Q: What does r2SCAN give for the point defect Pb_In in InNiF₆ (space group R-3) (1 in 4) (remark: doubtful)?
A: The net spin magnetic moment per cell is 11 μB and the highest spin moment of any atom is 2.222 μB.

Q: What does HSE06 give for the point defect Ba_Rb in CsCl-type RbH (1 in 16) (remark: doubtful)?
A: The net spin magnetic moment per cell is 0.250 μB and the highest spin moment of any atom is 0.034 μB.

Task: estimate the r2SCAN result for the point defect Te_Br in RbCaBrI₂ (space group P2₁/m) (1 in 6).
Answer: net spin magnetic moment per cell 1 μB

Task: estimate the PBEsol result for Gd substituting for Ag in Ag2ZnSnS4 (space group I-42m) (1 in 8) (remark: doubtful).
Answer: net spin magnetic moment per cell 6.728 μB and highest spin moment of any atom 6.785 μB